Calculated properties

Within rVV10, rhombohedral zirconium(IV) telluride (ZrTe2) [No. 166] is found to have a volume of 32 Å³ per atom.

Within DFT (PBEsol), Pd2In3 [P-3m1] (-1.6% biaxial strain in the (0001) plane) is found to have a volume of 19 Å³ per atom.

tetragonal MgPt2In [No. 139] (biaxial ε∥ = -1.5%, (001) plane) was studied in DFT (PBEsol), where its volume equals 16 Å³ per atom.

Within rVV10, trigonal Hf3TiSe5Te3 [No. 156] (under 2 GPa) is found to have a volume of 26 Å³ per atom.

Within optB86b-vdW, orthorhombic VW2MoSi8 [No. 65] is found to have a volume of 13 Å³ per atom.

cubic HfAuGa [No. 216] was studied in PET-OMat-S (machine-learned potential), where its volume equals 20 Å³ per atom.

rhombohedral KSr2O6I [No. 148] was studied in r2SCAN meta-GGA, where its volume equals 15 Å³ per atom.

cubic ordered Sr0.5Ca0.5Cu [No. 225] was studied in PET-MAD-S 1.6 (machine-learned potential), where its volume equals 24 Å³ per atom.

Within BEEF-vdW, tetragonal YPt2Cu [No. 139] is found to have a volume of 18 Å³ per atom.

orthorhombic ScGa2AlN4 [No. 65] (biaxial ε∥ = +3%, (010) plane) was studied in PET-MAD-S 1.6 (machine-learned potential), where its volume equals 10 Å³ per atom.

Within TM, tetragonal ZrNbAs [No. 139] is found to have a volume of 18 Å³ per atom.

Within MS1, half-Heusler MgPtSb is found to have a volume of 21 Å³ per atom.

Within DFT-LDA, tetragonal Cs4TlI4Cl [No. 79] (under uniaxial strain of +0.8% in the [100] direction) is found to have a volume of 48 Å³ per atom.

Within DFT (PBEsol), tetragonal ordered Ge0.2Si0.8 [No. 119] (under 1 GPa) is found to have a volume of 20 Å³ per atom.

Within HSE06 hybrid DFT, orthorhombic Y2PtAg [No. 38] is found to have a volume of 23 Å³ per atom.

Within r2SCAN+SOC, hexagonal Zr3N [No. 182] is found to have a volume of 18 Å³ per atom.